First-principles data

When the GeSi$_6$C(11$\bar{2}$0) surface (R3m) (9.2 Å film) is calculated with MS-PBEl, the mean density of states in a window of roughly ±0.2 eV centred on E$_F$ is 0.214 states/eV per atom. We ran rVV10 on SnPd$_5$Te$_2$ (I4/mmm) and found that its mean density of states in a window of roughly ±0.2 eV centred on E$_F$ is 0.409 states/eV per atom, its G$_{Hill}$ is 31.84 GPa, its modulus of elasticity (Hill average) is 80.02 GPa, its elastic stiffness coefficient c$_{11}$ is 104.9 GPa, its elastic stiffness coefficient c$_{12}$ is 43.81 GPa and its elastic stiffness coefficient c$_{13}$ is 36.89 GPa.